{"formula": "GaN", "case": "V_N-V_Ga associate, charge +3, spin 3/2, about Cs symmetry, nucleus: Ga with 4 N at 1.93 to 1.94 Å, 1.93 Å from the atom with the most spin", "xc": "HSE06", "remark": "a state with opposed spins is lower; the ground state is unsure; the isotropic part lacks core polarization", "smallest-magnitude principal value of the ⁶⁹Ga hyperfine tensor [MHz]": -37.9, "intermediate-magnitude principal value of the ⁶⁹Ga hyperfine tensor [MHz]": -38.2, "gallium-69 hyperfine parameter along the principal axis of strongest coupling [MHz]": -39.2}